Formula & Symmetry & System & Theory & Remark & Result \\
\hline
Ta$_2$Mn intermetallic & I4/mmm, No. 139 & (001) slab, 9.7 Å thin film & DFT-r2SCAN & - & mean distance to the nearest neighbour 2.619 Å; distance between the film's outermost nuclei 7.767 Å; shortest distance between two atoms 2.593 Å \\
lanthanum rhodium silver arsenide La$_2$Rh$_4$AgAs$_3$ & P-4m2, No. 115 & neutral missing Rh atom (V$_{\mathrm{Rh}}$) (site 2 of 3), 30-atom supercell & SCAN+rVV10 & - & density of states within about 0.4 eV of the Fermi level 0.519 states/eV per atom \\
SSeW & Pmma, No. 51 & nanosheet, 1 monolayer & HSE06+D3(BJ) & doubtful: it includes the strain energy of another functional's geometry & formation energy -0.66 eV per atom \\
aluminum oxide AlO & I4/mmm, No. 139 & - & BLYP & - & calculated band gap 3.08 eV \\